{"compound": "cubic AlSb", "space_group": "F-43m, No. 216", "system": "(001) in-plane biaxial strain of -3.6%, no out-of-plane cell relaxation", "method": "PET-MAD-S 1.6 (machine-learned potential)", "softest optical mode frequency at q = 0 (negative if unstable) [1/cm]": 331.1}
{"compound": "cubic Mg2Sc6C", "space_group": "Fm-3m, No. 225", "method": "r2SCAN", "Poisson's ratio (Hill)": 0.280}
{"compound": "rhombohedral Ti3Si4C7", "space_group": "R3m, No. 160", "system": "(10-10) plane strained biaxially by +1%", "method": "r2SCAN", "calculated electronic band gap [eV]": 0.94}
{"compound": "rhombohedral ordered Cd0.2Mg0.8S0.4Se0.6", "space_group": "R3m, No. 160", "method": "r2SCAN", "a [angstrom]": 4.155, "cell length c [angstrom]": 50.82, "crystal density [g/cm³]": 3.347, "mean nearest-neighbour (NN) spacing [angstrom]": 2.507}
{"compound": "CoBiS", "space_group": "Pmn21", "system": "+0.75% biaxial strain in the (010) plane", "method": "HSE06", "cell volume per atom [Å³/atom]": 18.3}
{"compound": "monoclinic ZnBr3", "space_group": "C2, No. 5", "system": "lattice parameters set to HgBr3 values", "method": "DD-PBE0", "calculated electronic band gap [eV]": 4.76}
{"compound": "body-centered cubic K", "system": "(001) plane strained biaxially by +2%", "method": "AM05", "DOS within ~0.2 eV of E_F [states/eV per atom]": 0.759, "mean Fermi speed [10⁵ m/s]": 8.236, "strain energy [meV/atom]": 0.549, "average of the two in-plane principal stresses (tension taken as positive) [GPa]": 0.072}
{"compound": "tetragonal Sc4SiSe3", "space_group": "I4/mmm, No. 139", "system": "uniaxial strain ε = +1% along [100]", "method": "PBEsol", "DOS within ~0.2 eV of E_F [states/eV per atom]": 0.411, "strain energy [meV/atom]": 1.268, "σ (uniaxial, tension positive) [GPa]": 1.972}
{"compound": "tetragonal Ti4ZrRh", "space_group": "P4/mmm, No. 123", "system": "lattice parameters set to Hf4ZrRh values", "method": "HISS", "DOS within ~0.2 eV of E_F [states/eV per atom]": 0.716}
{"compound": "Nb8Ni3Ru", "space_group": "C2/m", "system": "-3% biaxial strain in the (001) plane, other dimensions held", "method": "r2SCAN", "mean nearest-neighbour (NN) spacing [angstrom]": 2.584, "shortest center-to-vertex distance in the Ni coordination polyhedron [angstrom]": 2.582, "first-shell Ni bond distance (max.) [angstrom]": 2.793}
{"compound": "tetragonal ordered Hf0.5Zr0.5Li", "space_group": "P4mm, No. 99", "method": "MACE-MPA-0 (machine-learned potential)", "cell volume per atom [Å³/atom]": 21.3}
{"compound": "trigonal ordered CdBeS0.5Se1.5", "space_group": "P3m1, No. 156", "method": "SevenNet-0 (machine-learned potential)", "bulk modulus K [GPa]": 59}
{"compound": "Pt4Ag", "space_group": "C2/m", "method": "optB88-vdW", "calculated electronic band gap [eV]": 0.00}
{"compound": "tetragonal NiInAs", "space_group": "P4/nmm, No. 129", "method": "HSE06", "formation enthalpy [eV/atom]": -0.17}
{"compound": "trigonal InGa2P3", "space_group": "P3m1, No. 156", "system": "(0001) plane strained biaxially by +0.8%", "method": "LDA", "calculated direct gap E_g,dir [eV]": 0.907}
{"compound": "monoclinic BaCa2Pb3S6", "space_group": "C2/m, No. 12", "method": "WC", "electron effective mass [m_e]": 0.28}
{"compound": "orthorhombic Y2Ag2Ga", "space_group": "Cmmm, No. 65", "method": "HSE06", "softest optical mode frequency at q = 0 (negative if unstable) [1/cm]": 59.65}
{"compound": "rhombohedral PbAlBHfSe6", "space_group": "R3, No. 146", "method": "LAK", "remark": "doubtful: the cell and its end members may not have kept one structure", "mixing energy relative to PbB2HfSe6 and PbAl2HfSe6 in the R-3 structure [meV/atom]": 47.12}
{"compound": "In3AlN3Sb", "space_group": "Cm", "method": "r²SCAN-L", "formation enthalpy [eV/atom]": -0.12}
{"compound": "Mg2Be4SeS5", "space_group": "P1", "method": "r2SCAN", "mean S–neighbor distance (2 nearest neighbors) [angstrom]": 2.130}
{"compound": "monoclinic VH4O2BrCl", "space_group": "Cm, No. 8", "method": "HSE06", "remark": "not the ground state", "net magnetic moment μ [μB per atom]": 0.33}
{"compound": "hexagonal SrPtAs", "space_group": "P6_3/mmc, No. 194", "method": "PBEsol", "resistivity ρ at 300 K [μΩ cm]": 51.9}
{"compound": "Al4NAs3", "space_group": "Pmm2", "method": "SOGGA", "DOS within ~0.2 eV of E_F [states/eV per atom]": 0.053}
{"compound": "orthorhombic Ta6V2CrCo3", "space_group": "Immm, No. 71", "method": "MACE-MPA-0 (machine-learned potential)", "bulk modulus K [GPa]": 223}